{"formula": "amorphous oxide with a metal composition of In:Ga:Zn = 2:1:3", "case": "O atom (neighbours In at 2.05 Å (which has 5 O), Zn at 2.16 Å (5 O), In at 2.28 Å (6 O), In at 2.29 Å (6 O)), sample 6, generated by quenching, no defect introduced, smeared by 1 eV, energy axis anchored to the peak position measured for ZnO", "xc": "r2SCAN with half a core hole", "remark": "such values missed their lab check; a learned potential made the glass", "onset of the O K-edge absorption (where the cross-section reaches 0.25 Mb) [eV]": 530.94, "centroid of the O K-edge absorption (over 528 to 548 eV) [eV]": 538.12, "peak energy of the O K-edge absorption (1st of 2 peaks) [eV]": 532.9, "peak energy of the O K-edge absorption (2nd of 2 peaks) [eV]": 539.8}
{"formula": "amorphous InZnO_x (In/Zn = 2/1)", "case": "In atom (neighbours O at 2.04, 2.15, 2.16, 2.21 and 2.24 Å; nearest metal Zn at 3.15 Å; 2.49 Å from the defect) at an O vacancy (charge +2; the missing O was bonded to 3 In and 1 Zn; nearest metals Zn at 2.0 Å, In at 2.4 Å, In at 2.5 Å, In at 2.6 Å and In at 3.3 Å)", "xc": "r²SCAN", "remark": "such values missed their lab check, which had only other elements; a learned potential made the glass", "quadrupole coupling C_Q of ¹¹⁵In [MHz]": -172, "field-gradient asymmetry η": 0.35}
{"formula": "strontium- and tin-codoped wurtzite GaN, with 12.5% and 12.5% of cation sites occupied, respectively", "case": "zero external stress, single Ga₃₆Sr₆Sn₆N₄₈ SQS cell, concerted ferroelectric switching via layered hexagonal geometry", "xc": "HSE06 on r2SCAN+rVV10 geometries", "calculated band gap (at the transition state) [eV]": 1.49}
{"formula": "V2N", "sg": "P-31m", "case": "Ca on V's site", "xc": "PBEsol on r2SCAN geometries", "remark": "not checked against measurements", "solution energy (against bulk Ca and bulk V) [eV]": 3.12}
{"formula": "gas-phase dissociative ionization e⁻ + MnCp(OH) → MnCp + OH⁺ + 2 e⁻", "xc": "CCSD(T)//ωB97X-D3(BJ)", "remark": "not checked against measurements", "thermochemical threshold energy at 0 K [eV]": 17.13}
{"formula": "HCl adsorbed on Si-terminated MnP-type RhSi(011) (axes b < a < c) precovered with 8.8 Cl per nm²", "case": "slab area 1.58 × 10⁻¹⁴ cm² per cell", "xc": "r2SCAN+rVV10//rev-vdW-DF2", "remark": "the same calculation in rev-vdW-DF2 missed its lab check on clean surfaces; it binds differently on the clean surface", "change in adsorption energy from the clean surface (positive if weaker) [eV]": 0.08}
{"formula": "ZnInGaO₄", "sg": "R3m, rhombohedral", "case": "germanium dopant on a zinc site, modeled as ordered, q = +2 defects at 1E20/cm³, no phonon scattering by electrons or holes", "xc": "r2SCAN + T-matrix and Boltzmann transport", "remark": "this method missed its lab check on dopants that give free carriers; the defect's scattering is probably a little low; the real, disordered material conducts heat much less well", "mean phonon-defect scattering rate from the force-constant change alone (0.5 THz) [ns⁻¹]": 0.020, "mean phonon-defect scattering rate from the force-constant change alone (1 THz) [ns⁻¹]": 0.48, "mean phonon-defect scattering rate from the force-constant change alone (1.5 THz) [ns⁻¹]": 4.1}
{"formula": "cubic Sc₂O₃", "sg": "Ia-3, cubic", "case": "oxygen-site vacancy, spin magnetic moments of 0 and 1 μB in charge states 0 and -1, respectively", "xc": "DD-r2SCAN", "mass-weighted displacement ΔQ between the charge states (0/-1) [amu^½ Å]": 1.49, "largest displacement of an atom between the charge states (0/-1) [Å]": 0.12}
{"formula": "HCOOH(ad) → CHOH(ad) + O(ad) on EtCp/Mo(110) (EtCp precoverage 2.3 × 10¹⁴ cm⁻²)", "case": "slab area 1.75 × 10⁻¹⁴ cm² per cell", "xc": "harmonic transition-state theory on RPBE//rev-vdW-DF2", "log10 of the forward rate constant in s⁻¹ (200 °C)": 6.3, "log10 of the forward rate constant in s⁻¹ (300 °C)": 7.5, "log10 of the forward rate constant in s⁻¹ (400 °C)": 8.4, "log10 of the backward rate constant in s⁻¹ (300 °C, per site at unit coverages)": 2.3}
{"formula": "Si diffusion in the fcc Ir matrix, away from grain boundaries", "xc": "r²SCAN", "remark": "this method missed its lab check", "energy of the substitutional Si above the most stable state of Si there [eV]": 0.00, "energy of the pair of substitutional Si and a vacancy on Ir sites above the most stable state of Si there [eV]": 1.51}
{"formula": "interfacial O-vacancy–OH complex at the Si₄O₅N₂/Si(001) heterojunction", "case": "in the amorphous Si₄O₅N₂, 0.3 Å away from interface 1", "xc": "HISS", "remark": "one site in one model; a lower structure may be missing; a nearby site is lower; a lower state of another sort isn't counted; its depth differs with its charge; the same calculation in HSE06 missed its lab check", "transition level above valence band of Si (+1/0) [eV]": 0.30}
{"formula": "Ge-Ge bond cleavage by HF in the germanium cluster model Ge(GeH₃)(OH)₂-GeH₃ in water", "case": "cluster-continuum, 1 added explicit waters, etchant at 1 M, direct pathway without adduct intermediate", "xc": "r2SCAN-D4/SMD//B3LYP-D4", "remark": "this method missed its lab check; ωB97M-V's barriers for Ge and SiGe are far above those from measured etch rates", "Gibbs energy barrier at 25 °C (largest rise from the reactants or any minimum reached first) [kJ/mol]": 166.6, "log10 of the Eyring rate per bond in s⁻¹ (25 °C, 1 mol/L of etchant)": -16.4}